Simulation summary

With HSE06 on r²SCAN+rVV10 geometries, we obtain for Ti-substituted Al₀.₇₅Sc₀.₂₅N in the rocksalt structure (cation-site occupancy: 18.8% Ti, 6.25% compensating vacancies) (zero pressure, one Al₂₄Sc₁₂Ti₉N₄₈ SQS) (remark: this method missed its lab check) a calculated bandgap energy (counting any defect levels) of 1.8 eV.
Calculations on a Zn atom (neighbours O at 1.88, 1.94, 2.01 and 2.03 Å; nearest metal In at 2.92 Å; 2.66 Å from the defect) at interstitial H (charge +1; as a hydroxyl; nearest metals Ga at 2.3 Å, Ga at 2.4 Å, Ga at 2.6 Å, Zn at 2.7 Å and In at 2.7 Å) in In-Ga-Zn oxide (amorphous, 2:2:1 metal atomic ratio) with LAK ΔSCF on r²SCAN geometries (remark: not checked against measurements; a learned potential made the glass; without the cell's charged background, about 0.2 eV higher per unit of positive charge) yield a Zn 2p BE shift vs. mean Zn BE of the defect-free film of -0.30 eV.
Calculations on a Ruᵢ center in orthorhombic tantalum(V) nitride (using elemental reference phases for the atomic chemical potentials) with rev-vdW-DF2 with HSE06 band edges (remark: a lower state may be missing; not checked against measurements) yield a formation energy ΔEf with the Fermi level at the center of the bandgap of 1.12 eV and a stable charge state q at midgap EF of 2 e.
Calculations on the gas-phase dissociative ionization e⁻ + AlMe2Ph → AlMe2⁺ + Ph + 2 e⁻ with r²SCAN-D4//ωB97X-D3(BJ) (remark: not checked against measurements) yield a thermodynamic threshold (T = 0 K) of 9.97 eV.
Calculations on the V_O–La_Hf complex in monoclinic hafnium oxide (3-fold Hf-coordinated O site, mean distance 2.08 Å, total magnetic moment 1 μB for q = +2 and 0 μB for q = +1) with DD-r²SCAN (remark: the host also self-traps holes; such values missed their lab check) yield a vertical optical ionization energy, hole to the valence band, initial charge state +2 of 2.13 eV.
With harmonic transition-state theory on rev-vdW-DF2, we obtain for the surface reaction WO₂Cl₂(ads) + Al(ads) → WO₂Cl(ads) + AlCl(ads) on W(110) (remark: this method missed its lab check on barriers; the barrier may be too low, as DFT didn't follow the whole path) a lg(k_rev/s⁻¹) at 300 °C, site-normalised, unit coverages of 5.7.
Calculations on N on O's site in amorphous In-Ga-Zn oxide (In:Ga:Zn = 1:2:1) (at an O site originally bonded to Ga at 1.82 Å, Ga at 1.90 Å, In at 2.20 Å, Fermi level at the conduction band minimum, against ½N2 and ½O2) with HSE06 (relaxed in HSE06) (remark: a learned potential made the glass; not checked against measurements, and a related check on crystals missed; one site in one model) yield a defect formation energy, q = +1 of 5.72 eV, a defect formation energy, q = 0 of 4.73 eV and a defect formation energy, q = -1 of 3.62 eV.
Calculations on the 11 O atoms (those within 4 Å of the defect) at an O vacancy (charge +2; the missing O was bonded to 4 Zn; nearest metals Zn at 2.1 Å, Zn at 2.5 Å, Zn at 2.6 Å, Zn at 2.7 Å and Zn at 3.7 Å) in In-Zn-O in the amorphous phase (In:Zn at. ratio 1:5) with r2SCAN (remark: not checked against measurements; a learned potential made the glass; includes a lasting rearrangement of the glass; without the cell's charged background, about 0.2 eV higher per unit of positive charge) yield an average defect-induced change in the initial-state O 1s binding energy of the same atoms of 0.32 eV.